Relaxed structures from a DFT study of a free-standing (100) film of 6 cation layers cut from non-polar orthorhombic (Pbcn) HfO2; indexed on a 4.9 × 5.7 × 5.2 Å cell, with 1 × (O replaced by NH) on each face per 30 Å² cell

They can include metastable forms, forms that only their symmetry keeps from distorting, and reference structures, such as a clean host or a free molecule. Many lattices were held, and may come from another functional. Learned potentials proposed many of the starting structures, and made any amorphous part.

A film (2 H, 12 Hf, 2 N and 22 O atoms), relaxed in r2SCAN+rVV10:
38
Lattice="5.2045 0 0 0 5.7082 0 0 0 30" pbc="T T F"
H 4.925 2.391 7.006
O 5.102 2.193 7.929
O 5.202 4.994 7.875
Hf 4.237 0.49 9.083
Hf 0.92 3.681 9.123
O 2.437 5.255 9.503
O 2.568 2.372 9.757
O 0.045 1.93 10.355
N 5.067 4.826 10.446
Hf 1.523 0.632 11.151
Hf 3.692 3.374 11.23
O 2.259 4.502 12.119
O 3.001 1.58 12.206
O 0.426 0.467 12.878
O 4.897 3.25 12.888
Hf 1.109 4.335 13.847
Hf 4.186 1.441 13.899
O 2.671 0.183 14.7
O 2.587 3.057 14.689
O 5.185 5.466 15.239
O 0.062 2.616 15.282
Hf 1.581 1.377 16.075
Hf 3.682 4.216 16.084
O 2.984 2.411 17.104
O 2.275 5.283 17.103
O 0.364 1.198 17.728
O 4.879 4.035 17.765
Hf 4.205 2.236 18.787
Hf 1.026 5.135 18.758
O 2.542 3.886 19.496
O 2.63 1.047 19.561
O 5.102 0.537 20.137
O 0.028 3.369 20.258
Hf 3.49 5.046 20.914
Hf 1.71 2.251 20.961
N 2.281 0.544 22.031
O 2.857 3.451 21.973
H 2.078 0.289 22.994
